formula, space group, functional, remark, result
CrRu3P2, Pmc21, HSE06 hybrid DFT, -, calculated electronic band gap 0.00 eV
Hf6CrAs2, P-62m, r2SCAN meta-GGA, -, ΔEf -0.55 eV/atom
Zr4AgIn5, P4/mmm, r2SCAN meta-GGA, -, lightness (L*) 76; color coordinate a* 1; b* coordinate in CIELAB colour space -1; C* 2
Cs2KRh(CN)6, P21/c, HSE06 hybrid DFT, -, calculated minimum direct energy gap 7.16 eV; calculated band gap including spin-orbit coupling 7.10 eV
YZr2Co9, R-3m, r2SCAN meta-GGA, -, number of 4d electrons per yttrium atom in filled states 2.4; centre of gravity of the occupied Y 4d states with respect to the Fermi energy -2.81 eV; number of 4d electrons per zirconium atom in filled states 3.2; centre of gravity of the occupied Zr 4d states with respect to the Fermi energy -2.62 eV; number of 3d electrons per cobalt atom in filled states 7.8; centre of gravity of the occupied Co 3d states with respect to the Fermi energy -2.60 eV
La3Ir2, R-3, r2SCAN meta-GGA, -, La-5d N(EF) per eV per La atom 0.84; La-4f N(EF) per eV per La atom 0.087; Ir-5d N(EF) per eV per Ir atom 0.24
CaY3Ir, P21/m, r2SCAN meta-GGA, -, net magnetization 0.12 μB per atom
CePuPt2As2, P-3m1, HSE06 hybrid DFT, -, calculated electronic band gap 0.00 eV
Nb3Al2N, P4132, r2SCAN meta-GGA, "metallic, and in good metals electrons carry most of the heat", Pugh's ductility index (B/G) 1.70; longitudinal speed of sound 7.49 km/s; transverse elastic wave velocity vt 4.30 km/s; average sound speed v_avg 4.78 km/s; Debye temperature 583 K; minimum lattice thermal conductivity 1.5 W/(m·K)
LaPt3Au9, C2/m, r2SCAN meta-GGA, -, mean atoms-in-molecules (AIM) charge on La 1.88 e; mean atoms-in-molecules (AIM) charge on Pt -0.23 e; mean atoms-in-molecules (AIM) charge on Au -0.13 e
Ti3CoN, Cmcm, r2SCAN meta-GGA, -, R at λ = 450 nm 51 %; R at λ = 550 nm 50 %; R at λ = 633 nm 52 %; R at λ = 650 nm 52 %
Ba3Ti2S7, I4/mmm, r²SCAN shifted to the HSE06 gap, -, calculated excess of the optical onset over the energy gap 0.23 eV; photon energy at which the direct absorption coefficient reaches 10 μm⁻¹ 1.66 eV; 589 nm absorption coefficient due to k-conserving transitions 23 per μm; ideal solar cell efficiency for a 0.5 μm thick absorber with direct absorption only 15.0 %